Simulation summary

[rev-vdW-DF2] Sc5As4Se (Immm), (010) surface, 5.4-Å-thick slab: density of states within about 0.2 eV of the Fermi level = 0.386 states/eV per atom
[DFT (r2SCAN)] TaNb2, (001) film, about 10 Å thick: density of states within about 0.2 eV of the Fermi level = 0.910 states/eV per atom
[HISS] MoNi2Zn, (110) film, with a thickness of about 7 Å: density of states within about 0.2 eV of the Fermi level = 0.401 states/eV per atom
[HISS] Ca3NiAl3Si2 (P-62m), (10-10) surface, 5.9-Å-thick slab: density of states within about 0.2 eV of the Fermi level = 0.691 states/eV per atom
[DFT (r2SCAN)] LaPt4CuGa2 (R-3m), (11-20) surface, 8.5-Å-thick slab: density of states within about 0.2 eV of the Fermi level = 0.520 states/eV per atom
[HSE12s] CaMg2Cu2 (C2/m): density of states within about 0.2 eV of the Fermi level = 0.365 states/eV per atom
[hybrid DFT (HSE06)] V2Pd (P4/nmm): density of states within about 0.2 eV of the Fermi level = 0.634 states/eV per atom
[hybrid DFT (HSE06)] Ti4NiZn (P4/mmm): density of states within about 0.2 eV of the Fermi level = 0.500 states/eV per atom
[optB88-vdW] Hf2MnRh (P4/mmm), (110) surface, 11.2-Å-thick slab: density of states within about 0.2 eV of the Fermi level = 0.685 states/eV per atom, spin polarisation near the Fermi level = -48.01 %, largest spin moment on one atom = 2.193 μB
[DFT (LDA)] UCuSb2 (P4/nmm), (101) surface, 3.9-Å-thick slab: density of states within about 0.2 eV of the Fermi level = 2.955 states/eV per atom, spin polarisation near the Fermi level = 85.01 %, largest spin moment on one atom = 2.415 μB
[DFT (r2SCAN)] CoAu5In4 (Cm), (010) surface, 4.4-Å-thick slab: density of states within about 0.2 eV of the Fermi level = 0.491 states/eV per atom
[MS-PBEl] CaMgSb (I4/mmm), (100) surface, 6.6-Å-thick slab: density of states within about 0.2 eV of the Fermi level = 0.402 states/eV per atom
[LDA (VWN)] L10 VPt, (110) surface, 5.7-Å-thick slab: density of states within about 0.2 eV of the Fermi level = 1.134 states/eV per atom
[DFT (PBEsol)] YZr2N3 (P-3m1), (11-20) surface, 9.8-Å-thick slab: density of states within about 0.2 eV of the Fermi level = 0.426 states/eV per atom
[DFT (PBEsol)] Ca2PtAs2 (C2/m), (110) surface, 7.9 Å film: density of states within about 0.2 eV of the Fermi level = 0.487 states/eV per atom
[hybrid DFT (HSE06)] Ba2Sr6Ca (C2/m), (110) surface, 10.8-Å-thick slab: density of states within about 0.2 eV of the Fermi level = 1.191 states/eV per atom